Computed values

[PBE] orthorhombic AlGaTlP3(010) slab (space group #44), 4.0 Å film: surface energy = 0.51 J/m²